Simulation summary

## dissociative electron capture by gaseous Ni(O)H to give NiO⁻ and atomic hydrogen
r²SCAN-D4//ωB97X-D3(BJ) results
remark: not checked against measurements; a ground state's spin is unsure
thermochemical threshold at 0 K: 0.57 eV

## clean Si–Co–Si-terminated CoSi2(111), etch step NF3(g) → F (on 1 Si) + NF2 (near the surface, with no covalent bond to it) (NF3 breaking its N-F bond), simulation cell with a 1.10 nm² cross-section parallel to the surface
transition-state theory on rev-vdW-DF2//r²SCAN+rVV10 results
remark: not checked against measurements; the path was followed in a higher electronic state
base-10 logarithm of the forward rate per unoccupied site in s⁻¹, from the gas at 1 Torr, 25 °C: 1.8
base-10 logarithm of the forward rate per unoccupied site in s⁻¹, from the gas at 1 Torr, 250 °C: 2.5
base-10 logarithm of the forward rate per unoccupied site in s⁻¹, from the gas at 1 Torr, 600 °C: 3.0
base-10 logarithm of the forward rate constant in s⁻¹ at 25 °C, with the adsorbed state as the initial state: 10.3

## bare RuAl (110) substrate, surface Ru atom (bonded to H, 6 Al and 4 Ru, and to Si of the adsorbate; 0.1 Å above the adsorbate-free surface's top heavy atom; one of 2 alike) beside reacted SiH3(NMe2) (split into C2H7NSi (on Al and Ru) and 2 × H (on Ru)), surface concentration Γ = 1.00 nm⁻²
r²SCAN on r²SCAN+rVV10 geometries results
remark: other products may be lower
Ru Bader charge (ground state): -1.79 e
Bader charge of Ru with the core hole (hole charge included): -1.67 e

## the gas-phase reaction SnMe3(CF3) → SnMe2(CF3) + Me
a collision-limit estimate on ωB97M(2)//PBE0-D3(BJ) results
remark: not checked against measurements
log10 of the upper limit to the high-pressure-limit rate constant (s⁻¹) at 200 °C: -14.4
log10 of the upper limit to the high-pressure-limit rate constant (s⁻¹) at 300 °C: -8.6
log10 of the upper limit to the high-pressure-limit rate constant (s⁻¹) at 400 °C: -4.6

## P2O5-SiO2 glass with an atomic ratio Si:P of 8:1 (model composition Si32P4O74), reaction Si-O + H2O → Si-OH + H-O of one molecule with one Si-O bond, arithmetic mean across 3 typical bonds
r²SCAN on r²SCAN+rVV10 geometries results
remark: the same calculation in r2SCAN+rVV10 missed its lab check on reaction energies; the glass is a bond-switching model; at some sites it includes a lasting rearrangement of the glass
ΔE_rxn (vs. free molecule + empty glass, negative = favourable): 0.54 eV

## cleavage of the Sc–O bond by aqueous F⁻ in the Sc(OH)2(H2O)-OSc(OH)2(H2O) cluster model of Sc2O3, 3 additional explicit H₂O, etchant at 1 mol L⁻¹, path starting with binding of the new group at the metal center
PBE0-D3(BJ)/SMD//B3LYP-D4 results
remark: this method missed its lab check; includes the metal's uptake of water; the metal may hold too few waters; forms with a further bridge, which can be much lower, were left out
reactant-complex free energy at 25 °C, referenced to the free reactants: -32.3 kJ/mol
Gibbs free energy of the first transition state (Sc-F bond formation) relative to the separated reactants at 25 °C: 1.2 kJ/mol
relative Gibbs energy ΔG of the intermediate (bond uncleaved, incoming non-water group bound to the metal, 25 °C, separated reactants as zero): -63.4 kJ/mol
Gibbs free energy of TS2 (Sc–O bond cleavage) relative to the separated reactants at 25 °C: -24.3 kJ/mol
product-complex free energy at 25 °C, referenced to the free reactants: -29.4 kJ/mol

## the gas-phase reaction CH2CCO → CH2C + CO
a collision-limit estimate on ωB97M(2)//PBE0-D3(BJ) with Lindemann falloff results
remark: not checked against measurements
decadic logarithm of the maximum rate coefficient in s⁻¹ at 300 °C in 100 Pa of N2: -2.2

## platinum (Fm-3m), freestanding (111) thin film (t = 0.68 nm), 3 monolayers, 300 K, transport along [1-21]
PBEsol + non-self-consistent spin-orbit coupling results
remark: not checked against measurements
Sharvin conductance per unit width with E_F shifted by -0.2 eV: 14.0 G₀/nm
Sharvin conductance per unit width with E_F shifted by -0.1 eV: 14.1 G₀/nm
Sharvin conductance per unit width with E_F shifted by +0.1 eV: 13.3 G₀/nm
Sharvin conductance per unit width with E_F shifted by +0.2 eV: 13.7 G₀/nm

## the gas-phase dissociative electron attachment e⁻ + GeMeCl2 → GeCl2⁻ + CH3
r²SCAN-D4//ωB97X-D3(BJ) results
remark: not checked against measurements
thermochemical threshold at 0 K: -0.29 eV

## aqueous reaction Si(OH)2F-NHSiH3 + HF + H3O⁺ (Si–N cleavage, silicon nitride cluster model), 3 additional explicit water molecules, 1 M preassociated etchant, associative pathway
ωB97M-V/SMD//B3LYP-D4 results
remark: this method missed its lab check
E_el(reactant complex) − E_el(separated reactants): -40.2 kJ/mol
electronic energy of the first transition state (Si–F bond formation with hydrogen transfer) with respect to the isolated reactants: -31.0 kJ/mol
electronic energy of INT (adduct) relative to infinitely separated reactants: -108.8 kJ/mol
relative electronic energy of TS2 (Si-N scission, separated reactants as zero): -79.9 kJ/mol
electronic energy of the post-reaction complex with respect to the separated reactants: -130.7 kJ/mol

## Hf(NH2)Cl3 adsorbed on Hf/N-terminated HfN(100)
RPBE//rev-vdW-DF2 results
remark: the same calculation in rev-vdW-DF2 missed its lab check; the program warned about an electronic state
ΔE_f [Hf(s), HCl(g), NH3(g), H2(g) reference]: -7.32 eV

## H2O on the (321) surface of molybdenum
r²SCAN+rVV10//rev-vdW-DF2 results
remark: the same calculation in rev-vdW-DF2 missed its lab check on binding energies
ΔG_ads (harmonic approximation, 200 °C, 10 Pa): 0.11 eV
ΔG_ads (harmonic approximation, 300 °C, 10 Pa): 0.32 eV
ΔG_ads (harmonic approximation, 400 °C, 10 Pa): 0.54 eV

## a single Rh adatom on Si(100)-(2×1), with one H on each dimer atom, including any reaction with the surface
rev-vdW-DF2 results
remark: the same calculation in r2SCAN+rVV10 missed its lab check; an atom lies within the surface; it reacts with the surface, and a lower structure may well be missing
atomic binding energy to the surface, referenced to the atom in vacuum (positive if bound): 4.95 eV

## an O vacancy with added H and F near the interface of amorphous Al2O3 on bixbyite In2O3(001), 0.1 Å into the amorphous Al2O3 from interface 1
HSE06 results
remark: one site in one model; shallow levels aren't counted
equilibrium charge state at any Fermi energy within the band gap of bixbyite-phase In2O3: 2 e

## amorphous multicomponent oxide with In, Ga and Zn cations in a mole ratio of 3:1:1, O atom (bonded to 2 In and 1 Ga; 2.94 Å from the defect) at an O vacancy (charge +2; the missing O was bonded to 4 In; nearest metals In at 2.4 Å, Ga at 2.4 Å, In at 2.6 Å, In at 2.7 Å and In at 2.7 Å)
LAK on r²SCAN geometries results
remark: such values missed their lab check; a learned potential made the glass; the structure isn't a minimum in HSE06
nuclear quadrupole coupling constant C_Q of ¹⁷O: -3.16 MHz

## B6C (Cmcm)
r²SCAN+rVV10//rev-vdW-DF2 results
remark: not checked against measurements
heat of formation at 298 K from harmonic phonons: -0.047 eV per atom

## W⁻ + PF3 channel in DEA to W(PF3) in the gas phase
r²SCAN-D4//ωB97X-D3(BJ) results
remark: not checked against measurements; includes a large, rough spin-orbit shift; a ground state's spin is unsure
thermochemical threshold at 0 K: 0.39 eV

## gas-phase OH elimination from Y(OH)⁺ leaving bare Y⁺
ωB97M-V//ωB97X-D3(BJ) results
remark: not checked against measurements; a ground state's spin is unsure; spin-contaminated
0 K dissociation energy: 5.56 eV

## gas-phase reaction CoI2 → CoI + I
PBE0-D3(BJ) results
remark: not checked against measurements; spin-orbit coupling is treated only roughly
enthalpy change for the reaction at 298 K: 285.6 kJ/mol
ΔS at 298 K and 1 bar: 122 J/(mol K)

## Y-doped wurtzite Ga0.75Sc0.25N with Y on 8.33% of cation sites, fully relaxed Ga32Sc12Y4N48 supercell, one special quasi-random structure
PBEsol results
remark: the same calculation in r2SCAN+rVV10 missed its lab check
electronic dielectric constant in the basal plane: 6.34
ε_∞ parallel to c: 6.51

## H3PO4-induced Ge-Ge bond breaking in GeH2(GeH3)-GeH3 (a germanium cluster model) in water, microsolvated by 3 additional H2O, c(etchant) = 1 mol/L, direct path without an adduct
r²SCAN-D4/SMD//B3LYP-D4 results
remark: this method missed its lab check
reactant-complex free energy at 25 °C, referenced to the free reactants: 30.0 kJ/mol
G_TS1 − ΣG(isolated reactants) at 25 °C (forming Ge–O and breaking Ge–Ge with H transfer): 166.1 kJ/mol
ΔG of the intermediate vs. separated reactants (bond broken, new group bound to the center, 25 °C): 152.4 kJ/mol
product-complex free energy at 25 °C, referenced to the free reactants: 33.9 kJ/mol

## gaseous HfCl3(NH3), name: amminetrichlorohafnium
ωB97X-D3(BJ) results
Hirshfeld partial charge on hafnium: 0.46 e
algebraically smallest Hirshfeld charge of an individual chlorine atom: -0.25 e
most positive Hirshfeld charge on a single Cl atom: -0.23 e
Hirshfeld charge of the ammine ligand: 0.27 e
Hirshfeld atomic spin population of hafnium: 0.88
spin population (Hirshfeld) of each chlorine atom: 0.02

## amorphous multicomponent oxide with In, Ga and Zn cations in a mole ratio of 1:1:2, O atom (bonded to 2 In and 2 Zn; 3.25 Å from the defect) at interstitial H (charge -1; as H on metal; nearest metals Zn at 1.7 Å, In at 2.1 Å, Zn at 2.3 Å, Ga at 2.6 Å and In at 3.2 Å)
r²SCAN results
remark: not checked against measurements; a learned potential made the glass; usually not the lowest form at this charge; without the cell's charged background, about 0.2 eV higher per unit of positive charge; with the core hole its sign may differ
initial-state oxygen 1s core-electron binding energy minus its mean value in the film without defects: -0.44 eV
O 1s BE shift (initial state only, same atom, defective minus pristine): -0.03 eV

## α-cristobalite SiO2(101) surface with 4.9 single silanol groups per nm², band of the umbrella of CH3 bonded to C (one mode per cell) at the reacting site after the step O-H* + Si(nPr)Cl3 → O-Si(nPr)Cl2* + HCl, cell covering 1.6 square nanometres
r²SCAN+rVV10 results
remark: such values missed their lab check in r2SCAN+rVV10; the product may have lower forms
band position (harmonic approximation): 1393 1/cm

## gas-phase reaction Si(OCH3)3(CH2CH2CH3) + cyclo[CH2SiH2CH2SiH2] → Si(OCH3)2(CH2CH2CH3)(CH2SiH2CH2SiH2OCH3), second reactant: a molecular model of a carbosilane ring of two Si; surface modeled: a low-k organosilicate
transition-state theory with Eckart tunneling on ωB97M-V//ωB97X-D3(BJ) results
remark: not checked against measurements
log10 k at 100 °C (high-pressure limit, k in cm³ molecule⁻¹ s⁻¹): -37.8
log10 k at 200 °C (high-pressure limit, k in cm³ molecule⁻¹ s⁻¹): -33.4
log10 k at 300 °C (high-pressure limit, k in cm³ molecule⁻¹ s⁻¹): -30.4
log10 k at 400 °C (high-pressure limit, k in cm³ molecule⁻¹ s⁻¹): -28.3

## Mo((CH3)3CN)2(HN(CH3)2)(N(CH3)2)(NH2) adsorbed on Mo/N-terminated β-Mo2N(001)
optB88-vdW//rev-vdW-DF2 results
remark: the same calculation in rev-vdW-DF2 missed its lab check; some starts fell apart, so it may be short-lived
ΔE_f [Mo(s), CH4(g), NH3(g), H2(g) reference]: 4.23 eV

## clean TiN(100) surface with an adsorbed Sn_4 cluster, most stable cluster geometry obtained, surface reaction not included
RPBE results
remark: the same calculation in r2SCAN+rVV10 missed its lab check
cluster binding energy per atom vs. separated adatoms on the surface (positive = bound): 0.32 eV
detachment energy of one atom to an isolated adatom: 0.25 eV
cohesive energy per atom of the adsorbed cluster, including its bonding to the surface, vs. free atoms (positive = bound): 2.42 eV
dissociation energy into adsorbed 2-atom and 2-atom clusters: 0.26 eV

## bare NiAl (110) substrate, O atom (in OS; bonded to S, and to Al of the surface) of reacted SOCl2 (split into OS (on Al and Ni) and 2 × Cl (on Al and Ni)), surface concentration Γ = 1.08 nm⁻²
PBEsol ΔSCF on r²SCAN+rVV10 geometries results
remark: not checked against measurements; other products may be lower
O 1s XPS chemical shift referenced to O bonded to S in the free SOCl2 molecule after addition of the adsorbate-free surface's work function: -4.26 eV

## amorphous In-Ga-Zn oxide (In:Ga:Zn = 5:1:3), Zn atom (bonded to 4 O; 3.74 Å from the defect) at interstitial H (charge +1; as a hydroxyl; nearest metals Zn at 2.3 Å, In at 2.6 Å, In at 2.7 Å, In at 2.8 Å and In at 2.9 Å)
r²SCAN results
remark: such values missed their lab check; a learned potential made the glass; the sign means little, as η is near 1
⁶⁷Zn quadrupolar coupling constant C_Q: -23.8 MHz
EFG asymmetry parameter η: 1

## Te solute atom in the Σ9 (221)/[1-10] symmetric tilt GB of face-centred cubic Cu, 1 solute atom per 0.77 nm²
r²SCAN results
remark: this method missed its lab check
E_seg at the most favorable segregation site, relative to a substitutional site in bulk Cu (negative if bound): -0.57 eV

## amorphous In-Ga-Zn oxide (In:Ga:Zn = 1:2:1), In atom (bonded to 5 O; 2.66 Å from the defect) at interstitial H (charge -1; as a hydroxyl; nearest metals Ga at 2.5 Å, Ga at 2.6 Å, Ga at 2.6 Å, In at 2.7 Å and Ga at 3.4 Å)
HSE06 on r²SCAN geometries results
remark: such values missed their lab check, which had only other elements; a learned potential made the glass; metals trap two of the electrons, and in HSE06 such forms are almost never as stable as charge +1; includes a lasting rearrangement of the glass; the sign means little, as η is near 1
nuclear quadrupole interaction constant C_Q(¹¹⁵In): -149 MHz

## H absorbed interstitially just under the Si-terminated (111) surface of TiSi2 (C54), axes a < b < c, 1.5 H atoms/nm², most stable site 2.15 to 4.3 Å deep
BEEF-vdW on rescaled rev-vdW-DF2 geometries results
remark: the same calculation in rev-vdW-DF2 missed its lab check on pure metals; the clean surface is partly reconstructed
ΔE_abs for ½ H2(g) → H(abs) (exothermic negative): 0.77 eV
energy with respect to surface-adsorbed H: 0.92 eV